First-principles data

ZnO (R3m, No. 160) by r2SCAN+D3(BJ)-ATM => calculated widest gap near the Fermi level 1.194 eV, calculated gap between filled and empty levels 1.194 eV [observed: ZnO (hexagonal, P63mc): band gap = 3.3 eV]
CaTiO3 (R-3) by HSE => lattice constant a 5.268 Å, lattice constant c 15.05 Å, density 3.744 g/cm³, mean distance to the nearest neighbour 1.956 Å, shortest distance between two atoms 1.875 Å [observed: CaTiO3 (perovskite, Pnma): density = 3.98 g/cm³]
Zn2HfO4 (Pbam, No. 55) by r²SCAN => volume 11.7 Å³/atom
scheelite-type LuVO4 (I41/a), Bi substituting for Lu, 1 in 8 by r2SCAN+D3(BJ)-ATM => substitution energy 6.88 eV
Al7As5Sb2 (Cm, No. 8), neutral Cu_i, 28-atom supercell by r²SCAN => largest shift of a host atom 0.138 Å
Y4Ni2Ru2Ga (Cm, No. 8) by MACE-MPA-0 (machine-learned potential) => transverse speed of sound in a polycrystal 2.256 km/s, elastic Debye temperature 275.7 K
Sc3Ni4Ge4 (Immm, No. 71) by HSE => density of states within about 0.4 eV of the Fermi level 0.341 states/eV per atom
Cu2MoBr6 (R-3), sheet, 1 layer by HSE06+D3(BJ) => magnetic moment 0.22 μB/atom
HgInPSe (R3m, No. 160) by GGA-PBEsol => elastic constant C44 19.45 GPa, Poisson's ratio (Hill average) 0.331, longitudinal speed of sound in a polycrystal 3.674 km/s, transverse speed of sound in a polycrystal 1.849 km/s, elastic Debye temperature 206.0 K
PdPtF8 (Imm2, No. 44) by BLYP => highest zone-centre vibration of the computed cell 624.8 cm⁻¹
Heusler HoCu2In by GGA-PBEsol => magnetic moment 0.92 μB/atom
Cd3Zn4S7 (Cm, No. 8), neutral V_Zn (site 2 of 4), 28-atom supercell by LDA (remark: doubtful) => net spin moment of the cell 0.111 μB, largest spin moment on one atom 0.031 μB
BaScSi (101) surface (P4/nmm, No. 129), 8.0 Å thick layer by HSE => density of states within about 0.2 eV of the Fermi level 0.493 states/eV per atom
RuNi4Si10 (R-3m, No. 166), Ge_Si (site 4 of 5), 3.33% Ge doping by HISS => density of states within about 0.4 eV of the Fermi level 0.168 states/eV per atom
BaCuMnSe3 (Cmcm, No. 63) by r²SCAN => density of states within about 0.4 eV of the Fermi level 0.480 states/eV per atom, spin polarisation near the Fermi level 70.29 %, largest spin moment on one atom 4.251 μB
Ti2SiAsTe2 (P-4m2, No. 115) by r2SCAN+D3(BJ) => density of states within about 0.2 eV of the Fermi level 0.333 states/eV per atom